First-principles data

## Mg5In (space group Amm2), (100) facet, film 9.7 angstroms in thickness
HSE03 results
work function: 3.5 eV

## Mg2AuAg (space group Fm-3m), (110) facet, film 9.2 angstroms in thickness
r2SCAN+SOC results
remark: doubtful
work function: 4.1 eV

## BaRhZn2 (space group R3m), (11-20) facet, film 4.4 angstroms in thickness
DFT-r2SCAN results
remark: doubtful
work function: 2.7 eV

## Y3Cu4Zn2 (space group C2/m), (110) facet, film 11.6 angstroms in thickness
DFT-PBEsol results
work function: 3.6 eV

## NbW4Mo2 (space group Fmm2), (100) facet, film 7.9 angstroms in thickness
HISS results
work function: 4.0 eV

## RuRh2Pt (space group P4mm), (110) facet, film 5.7 angstroms in thickness
DFT-r2SCAN results
work function: 5.1 eV

## NbWGe2Si2 (space group C2/m), (100) facet, film 12.2 angstroms in thickness
DFT-r2SCAN results
work function: 4.3 eV

## ordered Hf0.5Ti0.5N (space group Pmmn), (010) facet, film 8.7 angstroms in thickness
WC results
work function: 2.3 eV

## MoVS4, substitutional As on the S site (next to 2 Mo and 1 V) in a sheet, 1 out of 24
HISS results
remark: doubtful
work function: 6.3 eV

## MgScAu2 (space group P63/mmc), (11-20) facet, film 11.3 angstroms in thickness
DFT-PBEsol results
work function: 4.0 eV

## Hf3SiN (space group Cmcm), (110) surface, 6.4 Å film
DFT-HSE06 results
work function: 3.5 eV

## MgVN2 (space group R-3m), (10-10) facet, film 5.0 angstroms in thickness
mBEEF results
work function: 3.8 eV

## Mg2Ir3Sb, (10-10) slab, roughly 8 angstroms thick, using the ordered phase's crystallographic axes, outermost magnesium atoms replaced by zinc
optB88-vdW results
work function: 5.1 eV

## La2RhSn4 (space group Amm2), (010) facet, film 9.2 angstroms in thickness
DFT-r2SCAN results
work function: 3.5 eV

## Zr2Ge, (100) slab, approximately 8 Å thick, with Sb on the outermost Ge sites
DFT-PBEsol results
work function: 3.8 eV

## ZrSnSSe3 (space group Pmn21), two-dimensional (2D) nanosheet, thickness 1 layer
DFT (LDA) results
remark: doubtful
work function: 6.2 eV

## β-BiFeO3 (space group Pnma), (100) surface, 8.3 Å film
DFT-PBEsol results
remark: not the ground state; doubtful
work function: 4.4 eV
experimental value: BiFeO3 (R3c): work function = 4.8 eV

## CoCu2Al (space group C2/m), (010) surface, 8.1 Å film
r2SCAN+rVV10 results
work function: 4.1 eV

## Sr2PdAg (space group P21/m), (010) facet, film 9.2 angstroms in thickness
r2SCAN+SOC results
work function: 2.6 eV

## FeCoSb4 (space group P2/m), (110) facet, film 8.4 angstroms in thickness
HSEsol results
remark: doubtful
work function: 4.6 eV

## Sc2MoMn (space group P4mm), (110) facet, film 4.3 angstroms in thickness
DFT-HSE06 results
work function: 3.8 eV

## AuSn5P4 (space group I4/mmm), (100) facet, film 7.8 angstroms in thickness
DFT-HSE06 results
work function: 4.7 eV

## TiRuRhAl (space group F-43m), (110) facet, film 6.4 angstroms in thickness
optB88-vdW results
work function: 4.7 eV

## LaPdCuSn2 (space group P4/nmm), (100) facet, film 6.7 angstroms in thickness
r2SCAN+rVV10 results
work function: 4.1 eV

## Zr2AuZn (space group P4/mmm), (110) facet, film 4.4 angstroms in thickness
DFT-HSE06 results
work function: 3.8 eV

## MoRuNi, (010) slab, thickness: approx. 8 Å, indexing: ordered cell
DFT (LDA) results
work function: 4.8 eV

## Cu8Sb, (110) slab, approximately 11 Å thick, with Au on the outermost Cu sites
DFT-PBEsol results
work function: 5.4 eV

## PdIn (space group P213), (001) facet, film 10.4 angstroms in thickness
TM results
work function: 4.3 eV

## Pd2AuGa2 (space group P4/mbm), (100) facet, film 3.6 angstroms in thickness
DFT-HSE06 results
work function: 4.3 eV

## Sc4Ga2O, (100) slab, roughly 8 angstroms thick, using the ordered phase's crystallographic axes, outermost scandium atoms replaced by aluminum
optB88-vdW results
work function: 3.6 eV

## FeNi2, (001) slab, approximately 9 Å thick, with Mn on the outermost Fe sites
DFT-HSE06 results
work function: 4.1 eV

## MnIr2Ni6 (space group P-1), (010) facet, film 8.5 angstroms in thickness
DFT-PBEsol results
remark: not the ground state; doubtful: the cell isn't fully relaxed
work function: 4.9 eV